crystal; case; theory; remark; share of the assigned vibration in the band [%]
(OH + H)/Si(100)-(2×1) with one pair on every dimer and all pairs oriented alike along the row; "band of the antisymmetric deformation of CH3 bonded to N (mixed with the antisymmetric deformation of CH3 bonded to C; the lower in wavenumber of 2 such; 3 modes per cell) at the reacting site after the step O-H* + Hf(NEtMe)4 → O-Hf(NEtMe)3* + HNEtMe, supercell cross-section 1.2 nm²"; r2SCAN+rVV10; the product may have lower forms; 68